DFT results

compound & space group & system & theory & remark & result \\
\hline
TiPd3Zn2 & P4/mmm & - & DFT-LDA & - & near-Fermi-level density of states (DOS, window half-width ≈ 0.2 eV) 0.588 states/eV per atom; largest local spin magnetic moment μ_spin 0.000 Bohr magnetons \\
LiO₈ & C2, #5 & -2.4% biaxial strain in the (001) plane & HSE06 hybrid DFT & doubtful: the k-mesh, or the interpolation on it, may be too coarse & near-Fermi-level density of states (DOS, window half-width ≈ 0.2 eV) 0.182 states/eV per atom \\
Cu₃O & P-31m, #162 & at 12 GPa & vdW-DF-C09 & - & near-Fermi-level density of states (DOS, window half-width ≈ 0.2 eV) 0.217 states/eV per atom \\
B₄Rh₂Ta & Immm, #71 & +0.75% uniaxial strain along [001] & HISS & - & near-Fermi-level density of states (DOS, window half-width ≈ 0.2 eV) 0.165 states/eV per atom; energy relative to the unstrained structure 0.837 meV atom⁻¹; stress along the uniaxial loading direction (positive for tension) 3.902 GPa \\
GaInPSb & P3m1, #156 & -2% biaxial strain in the (0001) plane & LAK & - & near-Fermi-level density of states (DOS, window half-width ≈ 0.2 eV) 0.113 states/eV per atom \\
Y2Rh3Al & R-3m & - & LAK & - & near-Fermi-level density of states (DOS, window half-width ≈ 0.2 eV) 0.425 states/eV per atom \\
B₂Pt & Pmmn, #59 & - & r2SCAN meta-GGA & - & near-Fermi-level density of states (DOS, window half-width ≈ 0.2 eV) 0.297 states/eV per atom \\
In₂Rh & Cmc2₁, #36 & +1.5% uniaxial strain along [001] & r2SCAN meta-GGA & - & near-Fermi-level density of states (DOS, window half-width ≈ 0.2 eV) 0.390 states/eV per atom; energy relative to the unstrained structure 0.868 meV atom⁻¹; stress along the uniaxial loading direction (positive for tension) 0.856 GPa \\